monoclinic HfO2 in P21/c, Y on Hf's site next to a vacancy of O, on the O site with 3 Hf neighbours at a mean 2.08 Å, net spin 0 μB at charge +1 and 1 μB at charge 0, in a metastable form at charge 0 by r2SCAN (remark: the host also self-traps holes; such energies were too low in their lab check) => photon energy of vertical emission on hole capture at charge 0, if radiative 1.89 eV, vertical valence-band-to-defect transition energy, initial charge +1 4.34 eV
the second transition state in the aqueous oxidation of the Si-H bond of Si(OH)3-H by H2O2 with HCl, 3 further explicit waters, etchant at 1 mol/L, its parts already together, multistep oxidation; at this point: H-O forms, Si-H breaks, O-O breaks and 2 H transfers by B3LYP-D4/C-PCM => d(Si–H) for the bond to the leaving group 1.553 angstrom, magnitude of the imaginary frequency ν‡ 572 cm^-1
amorphous 4:1:1 indium-gallium-zinc oxide, O atom (bonded to 3 In and 1 Ga; 3.39 Å from the defect) at interstitial H (charge +1; as a hydroxyl; nearest metals Ga at 2.3 Å, Ga at 2.6 Å, In at 2.7 Å, Zn at 3.2 Å and In at 3.2 Å) by HSE06 on r2SCAN geometries (remark: such values missed their lab check; a learned potential made the glass) => ¹⁷O quadrupole coupling constant (C_Q) -2.21 MHz
monoclinic Ga2O3, Be–S complex (BeGa–SO), defect charge +1, 4-fold Ga site (Ga–O 1.84–1.87 Å) and 3-fold O site (O–Ga 1.84–1.94 Å) by r2SCAN => atoms-in-molecules (AIM) charge of one oxygen atom 2.0 Å from the defect's center -1.42 e, q_Bader(O) averaged over 2 atoms 2.1 Å from the defect center -1.41 e, atoms-in-molecules (AIM) charge of one oxygen atom 2.2 Å from the defect's center -1.17 e, atoms-in-molecules (AIM) charge of one gallium atom 2.9 Å from the defect's center 1.91 e, q_Bader(Ga) for one atom 3.0 Å from the defect center (lower of 2 distinct values at this distance) 1.90 e, Bader charge on a single Ga atom at 3.0 Å from the defect centre, the higher of 2 distinct values there 1.99 e
polar Pca2₁ phase of HfO2 with 3.12 cat.% Ca and 3.12 cat.% Mo, cell relaxed to zero stress, single Hf30CaMoO64 SQS, lowest-energy polarization inversion path found with no imposed uniformity, 32 f.u. by LDA (remark: not checked against measurements) => energy barrier for polarization reversal 45.3 meV per formula unit
abstraction saddle point of the gas-phase reaction B(CH3)3 + CH3 → B(CH2)(CH3)2 + CH4, reaction path with spin multiplicity 2 by ωB97X-D3(BJ) => magnitude of ν_imag 1512 cm^-1, Hirshfeld charge of the first reactant fragment -0.02 e, summed atomic spin populations Σρ_spin of the reactant 1 fragment 0.43
ordered Hf0.5Zr0.5O2 in Pc, No. 7, Al–N complex (AlZr–NO), polar orthorhombic phase, Hf and Zr in alternate (001) planes, charge +3, spin 1/2, on the O site with 1 Hf and 2 Zr at a mean 2.11 Å, about C1 symmetry, nucleus: Hf with 7 O at 2.10 to 2.25 Å, 3.17 Å from the atom with the most spin by PBEsol on HSE06 geometries (remark: the isotropic part lacks core polarization) => ¹⁷⁷Hf Fermi contact hyperfine interaction 15.4 MHz, ¹⁷⁷Hf dipolar HFC A_dip (A∥ = A_iso + 2A_dip) 1.52 MHz
amorphous SiO2 with 1.4 free OH per nm², ligand transfer O* + Hacnac → O-H* + acnac* (acnac = 4-iminopent-2-en-2-olate), which hands acnac to a top Si atom (originally bonded to 4 O), 1.45 nm² cell by r2SCAN+rVV10 (remark: not checked against measurements; another Si also takes a fifth neighbour, which the equation doesn't show; one patch of a glass that a learned potential made; the site is in a strained three-membered ring; the surface is metastable, as it has a lower form) => adsorption energy before reaction (negative if bound) -2.31 eV, energy of the product relative to the separated reactants -1.16 eV
reaction RhCp(CO)2* + O* → RhCp(CO)* + CO2* on Rh(100) by harmonic transition-state theory on RPBE//rev-vdW-DF2 (remark: an adsorbate's ring lies on the surface, and has nearly left its metal; only an estimate, as no saddle converged) => log10 of the forward rate constant in site⁻¹ s⁻¹ at 200 °C and unit coverages 1.0, log10 of the forward rate constant in site⁻¹ s⁻¹ at 300 °C and unit coverages 2.9, log10 of the forward rate constant in site⁻¹ s⁻¹ at 400 °C and unit coverages 4.3
short-circuited Rh(001)/KNbO3(001)/Rh(001) capacitor with a tetragonal P4mm film, 16 cation planes thick, ending in NbO2 below and KO above, fcc Rh strained to fit the film, abrupt single-domain model, polarized toward the top interface, at the interface that the polarization points away from by r2SCAN+rVV10 (remark: not checked against measurements) => areal number density of film O to electrode Rh contacts 12.7 per nm², d_min(O_film–Rh_electrode) 2.07 angstrom, interatomic distance averaged over O(film)···Rh(electrode) contacts 2.08 angstrom, areal number density of film Nb to electrode Rh contacts 25.4 per nm², d_min(Nb_film–Rh_electrode) 2.91 angstrom, interatomic distance averaged over Nb(film)···Rh(electrode) contacts 2.91 angstrom
lone Ag adatom on W-terminated WC(0001) with nothing else adsorbed by r2SCAN+rVV10 (remark: this method missed its lab check on barriers) => lowest hopping diffusion barrier 0.163 eV
MgO in Fm-3m, No. 225, N–vacancy complex (NO–VMg), charge +1, spin 1, about Cs symmetry, nucleus: O with 6 Mg at 2.07 to 2.15 Å, 3.95 Å from the atom with the most spin, mean of 2 alike by DD-PBE0 on HSE06 geometries => ¹⁷O isotropic hyperfine coupling constant -0.56 MHz, ¹⁷O anisotropic HFCC A_aniso (A∥ = A_iso + 2A_aniso) -0.38 MHz, e²qQ/h for ¹⁷O 0.54 MHz, net spin within the atom's Voronoi cell 0.003 electrons
amorphous oxide of Ga and Zn in the atomic ratio 2:1, O atom (bonded to 1 Ga and 2 Zn at 1.87 to 1.95 Å), quenched structure 8, no defects by LAK on r2SCAN geometries (remark: such values missed their lab check; a learned potential made the glass) => ¹⁷O quadrupole coupling constant (C_Q) 4.81 MHz
chlorine-terminated silicon (111) with one Si-Cl bond per top-layer atom, etch step (*Si)3SiCl + H2O(g) → (*Si)2SiCl(OH) + *SiH (H2O breaking the Si-Si back bond), in-plane cell area of 1.15 nm² by transition-state theory on rev-vdW-DF2//r2SCAN+rVV10 (remark: r2SCAN+rVV10 missed its lab check on barriers) => log₁₀ of the barrier-crossing rate (s⁻¹ per free site) from the gas phase at 25 °C and 1 Torr -31.4, log₁₀ of the barrier-crossing rate (s⁻¹ per free site) from the gas phase at 250 °C and 1 Torr -17.0, log₁₀ of the barrier-crossing rate (s⁻¹ per free site) from the gas phase at 600 °C and 1 Torr -9.2, log₁₀[k(25 °C)/s⁻¹] for reaction from the adsorbed complex -24.9
thermal-mode ALD W on W(110) (precursor: WF6, co-reactant: HCHO), doses: 10 Pa for 2 s then 100 Pa for 10 s, with 5 s purges by a mean-field microkinetic model on rev-vdW-DF2 (worse than guessing on published processes) (remark: this model missed its lab check; saturation is unsure, as dense layers rebuild the surface; no growth of W, with solid C favoured; that may be false, as this functional puts deposition too far uphill) => net GPC (W, 100 °C) 0.00 atoms/nm², net GPC (W, 200 °C) 0.00 atoms/nm², net GPC (W, 300 °C) 0.00 atoms/nm², net GPC (W, 400 °C) 0.00 atoms/nm²
single Ru adatom at an A step (with a square microfacet), with W in every third site of its edge, of Ru(0001) by PBEsol (remark: the same calculation in r2SCAN+rVV10 missed its lab check on barriers; the added element's arrangement is assumed) => terrace migration energy for hopping, upper terrace 0.720 eV, E_a for hopping along the step foot 1.365 eV, E_hop for descent over the step (from the upper edge) 1.047 eV, E_ES (hopping), descent saddle relative to terrace saddle 0.138 eV, downhill exchange barrier at the step, from the upper edge 0.675 eV, step-edge (Ehrlich–Schwoebel) barrier for interlayer exchange, descent saddle minus terrace saddle -0.234 eV
reaction SiH4* + Br* → SiH3* + HBr* on Sc/Si-terminated ScSi(010) (axes c < a < b) by optB88-vdW//rev-vdW-DF2 (remark: the same calculation in rev-vdW-DF2 missed its lab check) => E_a relative to separately adsorbed reactants 2.56 eV
amorphous Ga-Zn oxide (Ga:Zn = 1:2), Zn atom (bonded to 4 O at 1.90 to 2.04 Å), defect-free, quenched sample 4 by r2SCAN with semicore states (remark: such values missed their lab check; a learned potential made the glass; the sign means little, as η is near 1) => C_Q(⁶⁷Zn) 23.9 MHz
the reaction C2H2* → CHC* + H* on Ru/Si-terminated CsCl-type RuSi(110) precovered with 9.3 SiCl per nm², 0.97 nm² cell by optB88-vdW//rev-vdW-DF2 (remark: not checked against measurements; the surface itself rearranges; the layer rearranges into a lower form than its reference; an adsorbed state may be short-lived; the layer has a lower arrangement that the search missed; the products may have a lower form, or attract) => ΔE_rxn (species adsorbed separately) 1.71 eV
zinc-blende InP, Cr incorporated on the In sublattice (CrIn), neutral defect with 3 unpaired electrons by r2SCAN + T-matrix and Boltzmann transport (remark: this method missed its lab check; leaves out scattering by the defect's spin or reorientation; rough, as its electronic state depends on the k-points) => phononic thermal conductivity at 300 K with 1 × 10¹⁷ defects per cubic centimeter 63.3 W/mK, phonon thermal conductivity at 300 K and a defect density of 1 × 10¹⁸ cm⁻³ 57.0 W/mK, κ_ph (T = 300 K, n_def = 1 × 10¹⁹ cm⁻³) 35.6 W/mK, κ_ph (T = 300 K, N_def = 1 × 10²⁰ cm⁻³) 12.1 W/mK
wurtzite AlN, Hf–Ti complex (HfAl–TiAl), charge +1, spin 1/2, about Cs symmetry, nucleus: Al with 4 N at 1.88 to 1.93 Å, 2.99 Å from the atom with the most spin by HSE06 (remark: the isotropic part lacks core polarization) => smallest-magnitude principal component of A(²⁷Al) 21.7 MHz, aluminum-27 A-tensor principal value ranked second by magnitude 22.5 MHz, principal ²⁷Al hyperfine coupling of largest magnitude 25.4 MHz
amorphous La2Hf2O7, reaction La-O + H2O → La-OH + H-O of one molecule with one La-O bond, at one 2.42 Å bond picked for a low transition state, with the attacked La bonded to 6 O, and the leaving O to 1 Hf and 2 La at angles of 104° and 131° to the bond by PBE0-D3(BJ) on r2SCAN+rVV10 geometries (remark: the same calculation in r2SCAN+rVV10 missed its lab check on reaction energies; a learned potential made the glass; other bonds change too; the search is unsure in glasses with a metal; the attacked bond doesn't fully break; the energy may include a settling of the glass) => energy of the product minus that of the free molecule plus the empty glass -1.26 eV
palladium (111) surface, bare before adsorption, with 3.8 × 10¹⁴ Cl atoms/cm² adsorbed, cell area 0.79 nm² by rev-vdW-DF2//r2SCAN+rVV10 (remark: its electronic state is in doubt; r2SCAN+rVV10 missed its lab check on level shifts; r2SCAN+rVV10's magnetism here may be an artefact) => WF 5.66 eV, work function change upon surface modification 0.16 eV
sinoite (Si2N2O), P incorporated on the Si sublattice (PSi), N↑ − N↓ equivalent to 1 μB at q = 0 and 0 μB at q = -1 by DD-r2SCAN (remark: one charge is never the lowest (negative U); it has rearranged away from the named sites) => (0/−1) defect level above the top of the valence band 4.85 eV, (0/−1) defect level below the bottom of the conduction band 3.20 eV
bare Ni(111), ordered monolayer of the amine C18H39N (R-NH2 → RNH2*, R = octadecyl), 5.5 molecules per nm², 2 per cell by rev-vdW-DF2 => tail gauche bond count 0 per cell, ⟨N_bonds⟩ (molecule–surface) 1 per molecule, mean d(N_mol–Ni_surf) 2.06 angstrom
cubic Y2O3 in Ia-3, N on O's site next to interstitial H, charge -1, spin 1/2, about C1 symmetry, nucleus: N with 1 H at 1.03 Å and 4 Y at 2.32 to 2.43 Å, part of the defect, 2.43 Å from the atom with the most spin by HSE06 (remark: this charge is never the stable one) => ¹⁴N principal hyperfine coupling constant (smallest in magnitude) 2.84 MHz, ¹⁴N principal hyperfine coupling constant (middle by magnitude) 2.89 MHz, principal ¹⁴N hyperfine coupling constant of largest magnitude 3.55 MHz, core polarisation term of the ¹⁴N isotropic HFCC -0.12 MHz
Ge_Al substitutional at a three-N-backed Al dangling-bond site near a Si3N4/polar-face Al0.25Ga0.75N interface, site in Al0.25Ga0.75N, distance to interface 1 = 0.7 Å, Al0.25Ga0.75N(0001) metal face next to Si3N4 by HSE06 (remark: one site in one model; the defect moves or rebonds away from this site; this method missed its lab check) => E(+2/+1) − E_V, with E_V of Al0.25Ga0.75N 1.31 eV
Ni_S defect in a free-standing 1T-HfS2 monolayer by r2SCAN+rVV10 (remark: a lower bound, as the guest's own compounds aren't counted; not checked against measurements) => E_form of the neutral defect, Hf-rich, Ni reference: fcc bulk 1.68 eV, E_form of the neutral defect, S-rich, Ni reference: fcc bulk 4.29 eV
dissociation of adsorbed Al(N(CH3)2)F into adsorbed AlF and adsorbed N(CH3)2 on Al-terminated D023-ZrAl3(110) by rev-vdW-DF2 (remark: this method puts whole depositions too far uphill) => ΔE_rxn (species adsorbed separately) 0.16 eV
aqueous reaction in which the ClO⁻ anion oxidizes the silicon–germanium bond of the SiGe model cluster SiH3-GeH3, one-step oxidation pathway at c_etchant = 1 M, model with 3 additional explicit H₂O by DLPNO-CCSD(T)/CBS//B3LYP-D4 plus ωB97M-V/SMD solvation (remark: this method missed its lab check; only the oxidant's O transfer was searched, and its Cl transfer may be much faster; ωB97M-V's barriers for Ge and SiGe are far above those from measured etch rates) => Gibbs free energy barrier at 25 °C (largest rise from the reactants or any preceding minimum) 59.7 kJ/mol, log10 k (Eyring, per bond, k in s⁻¹, 25 °C, 1 M etchant) 2.3
lone W adatom on the In-alloyed Cu(111) surface, with In in 25% of top-layer sites by transition-state theory on r2SCAN+rVV10 (remark: not checked against measurements; the adatom is metastable, as it's lower once it enters or rearranges the surface; functionals disagree on its spin; the added element's arrangement is assumed; the prefactor is assumed, and may be tenfold off) => Γ_ex per path for adatom exchange with a surface atom at 25 °C 0.030 s⁻¹, Γ_ex per path for adatom exchange with a surface atom at 100 °C 18 s⁻¹, Γ_ex per path for adatom exchange with a surface atom at 250 °C 25000 s⁻¹, Γ_ex per path for adatom exchange with a surface atom at 400 °C 1.4e+06 s⁻¹
polar orthorhombic (Pca21) HfO2 with La on 6.25% of the cation sites and compensating vacancies on 1.56% of the O sites, with the dopants filling adjacent cation planes in turn, normal to the polar phase's b axis, zero stress, Hf30La2O63 supercell, lowest-energy unconstrained polarization switching path found for 32 formula units by HSE06 on r2SCAN+rVV10 geometries (remark: not checked against measurements) => energy barrier for polarization reversal 44.8 meV per formula unit